Formula, Space group, System, Method, Remark, ΔH_f [eV atom⁻¹], expt.
B11 TiAu, P4/nmm, -, r2SCAN, -, -0.48, -
InCrFBrCl, Pmmm, 1 + 1 superlattice, PBEsol, -, -1.18, -
BaAuSn, Pnma, -, r2SCAN, -, -0.75, -
LiNbFeSn, F-43m, -, r2SCAN, -, -0.12, -
tetragonal Cr2B, -, -, PBEsol, -, -0.42, -
Co2TeSeS2, Pm, 1 + 1 superlattice, PBEsol, -, -0.37, -
monoclinic ScTiAu2, "P2/m, no. 10", periodic 2/2 multilayer, r2SCAN, -, -0.66, -
monoclinic ZrSnPt2S2Se6, "Pm, no. 6", periodic 2/2 multilayer, r2SCAN+D3(BJ), -, -0.74, -
BaSrMgZnN, Pmmm, 1 + 1 superlattice, r2SCAN, -, -0.34, -
hexagonal Ti2AlO, "P6_3/mmc, no. 194", -, BEEF-vdW, -, -1.47, -
TiP-type MoC, -, -, rSCAN, doubtful: it includes the strain energy of another functional's geometry, -0.12, "MoC (phase not stated): formation enthalpy = -8.368 kJ/mol, or -0.04336 eV/atom (298 K)"
orthorhombic Au4CuIn, "Cmmm, no. 65", -, PET-OMat-S (machine-learned potential), -, -0.07, -
Hf3Zr3PtPd, R3, 1 + 1 superlattice, PBEsol, -, -0.44, -
VCoIrSi3, R3m, 1 + 1 superlattice, r2SCAN, -, -0.48, -
tetragonal BaSrMg4Cu2In2, "P4mm, no. 99", periodic 1/1 multilayer, vdW-DF2, doubtful: it includes the strain energy of another functional's geometry, -0.22, -
trigonal Y2Pt2NiPdIn2, "P3m1, no. 156", periodic 2/2 multilayer, vdW-DF-C09, doubtful: it includes the strain energy of another functional's geometry, -0.79, -